According to GGA-PBEsol, randomly distributed Ti_Al substitutional defects in cubic nickel monoaluminide (space group #221) (c = 2.8/100 per lattice site, or 6% relative to Al sites only) has a r.m.s. atomic displacement √⟨u²⟩ relative to the lattice sites of 0.02 Å and a largest eigenvalue of the strain tensor relative to the volume-matched perfect crystal, in any cell, accurate to within 2 points of 0.4 %.